Simulation summary

Q: What does HSE give for Pd2IrO6 in Pnnm, orthorhombic?
A: The maximum absolute site-projected moment within Ir spheres is 0.47 μB.